Calculated properties

compound & system & functional & remark & E$_b$(solute–V_Ni), neighbouring pair, positive for attraction [eV] \\
\hline
Ni-site Li in amorphous Ni$_{55}$W$_{45}$ & averaged over the different sites & r2SCAN & not checked against measurements; a learned potential made the glass; only 1 site gave a value; sites were chosen for an easy hop of the host's atom & -0.36 \\